Computed values

crystal  space group  case  method  result
La2Ni2O5  C2/c  -  PET-OMat-S (machine-learned potential)  volume per atom 13.1 A^3/atom
ordered Al0.25In0.75Se  No. 1  P1-type order, 50% pairs of dissimilar atoms  rev-vdW-DF2  ΔE vs. Cm order -8.949 meV per atom